Calculated properties

Y3InO (Pm-3m, no. 221) by MACE-MPA-0 (machine-learned potential) => lowest optical phonon frequency at Γ (imaginary shown as negative) 113.1 cm⁻¹
LiRhS2 (P-3m1, no. 164), shear strain of +3% between the [0001] and [1-100] directions by r2SCAN+D3(BJ) (remark: without LO-TO splitting) => highest Γ-point phonon frequency 347 cm⁻¹